Calculations on InCd2AgS4 in I-42m, tetragonal with r²SCAN+rVV10 yield a mean vibrational wavenumber of the Ag sublattice of 69 cm-1, a mean vibrational wavenumber of the Cd sublattice of 98 cm-1, a mean vibrational wavenumber of the In sublattice of 126 cm-1 and a mean vibrational wavenumber of the S sublattice of 252 cm-1.
With r²SCAN + SOC, we obtain for electrons in Bi4Te3Se3 in Cm, monoclinic (remark: The undoped crystal's own electrons and holes change the coefficient by 10 μV/K or more up to 10¹⁸ per cm³ at 300 K, up to 10¹⁹ at 600 K and up to 10²⁰ at 900 K, and the second set's often at heavier doping and lower temperature too. Those values hang on the gap, and on giving electrons and holes the same relaxation time. r2SCAN usually makes a gap too narrow. HSE06 gives these bands a gap of 0.21 eV) a S at carrier concentration 1e+18 cm⁻³ and T = 300 K of -296 μV/K, a S at carrier concentration 1e+19 cm⁻³ and T = 300 K of -176 μV/K and a S at carrier concentration 1e+20 cm⁻³ and T = 300 K of -57 μV/K.
Calculations on luzonite-type Ga3InN4 with r2SCAN yield a centre wavenumber of the strongest Raman band of 516 cm-1, a percent of the area under the Raman spectrum due to the strongest band of 44, a differential Raman cross section per unit volume of the strongest line of 210 ×10⁻⁹ per cm per sr, a Raman efficiency summed over all modes of 470 ×10⁻⁹ per cm per sr and a directionally averaged high-frequency permittivity of 6.15.
With r2SCAN, we obtain for TaHfScO6 in P42nm, tetragonal (remark: signs depend on the cell's orientation) a lattice contribution to the linear electro-optic coefficient r51 of -0.67 pm/V, a lattice contribution to the linear electro-optic coefficient r13 of -0.52 pm/V and a lattice contribution to the linear electro-optic coefficient r33 of -0.22 pm/V.
Calculations on Sc4YLa3O12 in Pm, monoclinic (600 K) with r2SCAN yield a lattice heat conductivity of 2.2 W m⁻¹ K⁻¹, a monoisotopic lattice thermal conductivity of 2.2 W m⁻¹ K⁻¹, a κ_lat (grain size 100 nm) of 1.8 W m⁻¹ K⁻¹, a lattice thermal diffusivity (D_lat) of 0.72 mm²/s, an isochoric heat capacity per unit volume of 2.99 MJ/(m³ K) and a heat-capacity-weighted mean anharmonic linewidth relative to frequency (%) of 6.5.
Calculations on electrons in anti-Ruddlesden–Popper Bi2Ca4O with HSE06 + SOC yield a maximum PF/τ at room temperature of 5.5 ×10¹⁰ W/(m K² s), a maximum PF/τ at 600 K of 19 ×10¹⁰ W/(m K² s) and a maximum PF/τ at 900 K of 35 ×10¹⁰ W/(m K² s).
Calculations on boron carbide in Cm, monoclinic with r2SCAN yield an energy of the nonpolar reference structure relative to the polar phase of 550 meV per atom.
Calculations on arsenic pentasulfide in C2/c, monoclinic (300 K) with r²SCAN+rVV10 yield a median mean free path of heat carriers of 3.6 nm, a median group velocity of heat-carrying phonons of 1.7 km s⁻¹ and a median phonon scattering time for heat-carrying modes of 2.1 ps.
With r²SCAN + SOC, we obtain for AgGeSbO5 in C2/c (remark: The undoped crystal's own electrons and holes change the coefficient by 10 μV/K or more up to 10¹⁸ per cm³ at 600 K and up to 10²⁰ at 900 K, and the second set's often at heavier doping and lower temperature too. Those values, of which some even have their sign reversed, hang on the gap, and on giving electrons and holes the same relaxation time. r2SCAN usually makes a gap too narrow. HSE06 gives these bands a gap of 2.05 eV; The holes are so heavy that they may hop rather than move in bands, which the calculation assumes) a S (undoped, highest-σ direction, 600 K) of -660 μV/K, a S (undoped, highest-σ direction, 900 K) of -446 μV/K, an intrinsic Seebeck coefficient along the second most conductive axis at 600 K of -608 μV/K, an intrinsic Seebeck coefficient along the second most conductive axis at 900 K of -406 μV/K, an undoped Seebeck coefficient along the third-best conducting direction at 600 K of -671 μV/K and an undoped Seebeck coefficient along the third-best conducting direction at 900 K of -451 μV/K.
Calculations on K2OsO6H4 in I4/mmm, tetragonal with r2SCAN (remark: has imaginary modes; without LO-TO splitting) yield a maximum zone-center phonon frequency (no LO-TO splitting) of 3846 cm-1.
Calculations on electrons in SnAgLaTe3 in P21/m, monoclinic with r²SCAN + SOC (remark: The undoped crystal's own electrons and holes change the coefficient by 10 μV/K or more up to 10¹⁸ per cm³ at 900 K, and the second set's often at heavier doping and lower temperature too. Those values hang on the gap, and on giving electrons and holes the same relaxation time. r2SCAN usually makes a gap too narrow. HSE06 gives these bands a gap of 1.10 eV) yield a maximum PF/τ at room temperature of 8.4 ×10¹⁰ W/(m K² s), a maximum PF/τ at 600 K of 17 ×10¹⁰ W/(m K² s) and a maximum PF/τ at 900 K of 22 ×10¹⁰ W/(m K² s).
Calculations on electrons in Al2SiS in I-42d, tetragonal with r²SCAN + SOC yield a S at carrier concentration 1e+18 cm⁻³ and T = 600 K of -530 μV/K, a S at carrier concentration 1e+19 cm⁻³ and T = 600 K of -334 μV/K, a S at carrier concentration 1e+20 cm⁻³ and T = 600 K of -161 μV/K and a S at carrier concentration 1e+21 cm⁻³ and T = 600 K of -56 μV/K.
Calculations on cubic BiAuCa with r²SCAN+rVV10 (remark: without LO-TO splitting) yield a maximum zone-center phonon frequency (no LO-TO splitting) of 182 cm-1.
With r2SCAN, we obtain for La4Ba3O9 in R3, rhombohedral a C15 of 1.3 GPa.
Calculations on neodymium oxyhydride in P4/nmm, tetragonal with r2SCAN yield a wavenumber of the highest-lying longitudinal polar phonon of 1126 cm-1.
Calculations on åkermanite-type MnBa2Ge2O7 with r²SCAN+U (remark: without LO-TO splitting) yield a maximum zone-center phonon frequency (no LO-TO splitting) of 843 cm-1.
Calculations on Hg2GeSiP4 in I-4, tetragonal with r2SCAN yield a 1D u_rms(Hg) at 0 K of 0.041 angstrom, a 1D u_rms(Ge) at 0 K of 0.041 angstrom, a 1D u_rms(Si) at 0 K of 0.048 angstrom and a 1D u_rms(P) at 0 K of 0.048 angstrom.
With r2SCAN, we obtain for RhZr in Pnma, orthorhombic an electron-phonon coupling strength of 0.27, a percentage of the electron-phonon coupling constant λ from the three lowest branches of 25 %, a superconducting Tc of 0.00 K, a Tc (anisotropic) of 0.00 K, an electronic specific heat coefficient γ including electron-phonon enhancement of 2.2 mJ/(K² mol of formula units) and a Fermi-level density of states g(EF) summed over spin of 0.37 per eV per atom. As measured, RhZr (phase not stated) has a superconducting temperature of 2.7 K.
Calculations on PdRb2I2Br4 in I4/mmm, tetragonal with HSE06 + SOC yield an a-axis electrical conductivity per relaxation time σ/τ of the undoped material at 600 K of 0.00047 ×10¹⁸ per Ω m s, an a-axis electrical conductivity per relaxation time σ/τ of the undoped material at 900 K of 0.013 ×10¹⁸ per Ω m s, a σc/τ (undoped, 600 K) of 0.0057 ×10¹⁸ per Ω m s and a σc/τ (undoped, 900 K) of 0.19 ×10¹⁸ per Ω m s.
Calculations on electrons in MgSrBaTeO6 in F-43m, cubic with r²SCAN + SOC yield a S at carrier concentration 1e+18 cm⁻³ and T = 300 K of -371 μV/K, a S at carrier concentration 1e+19 cm⁻³ and T = 300 K of -184 μV/K and a S at carrier concentration 1e+20 cm⁻³ and T = 300 K of -55 μV/K.
With r²SCAN + SOC, we obtain for holes in BaCO3 in R3m a maximum PF/τ at room temperature of 9.3 ×10¹⁰ W/(m K² s), a maximum PF/τ at 600 K of 25 ×10¹⁰ W/(m K² s) and a maximum PF/τ at 900 K of 34 ×10¹⁰ W/(m K² s).
Calculations on La2OTe2 in Ibam (at 300 K) with r²SCAN+rVV10 yield a median velocity of phonons carrying heat along the best-conducting direction of 1.7 km s⁻¹ and a median lifetime of the phonons responsible for heat conduction along the easiest heat-flow direction of 7.5 ps.
Calculations on InAsSe in Pnma, orthorhombic with HSE06 + SOC yield a Seebeck coefficient S of the undoped material at 600 K of -590 μV/K and a Seebeck coefficient S of the undoped material at 900 K of -428 μV/K.
Calculations on CuYBaS3 in Cmcm, orthorhombic (600 K) with r2SCAN yield a median mean free path of heat carriers of 6.4 nm, a median group velocity of heat-carrying phonons of 2.3 km s⁻¹ and a median phonon scattering time for heat-carrying modes of 3.6 ps.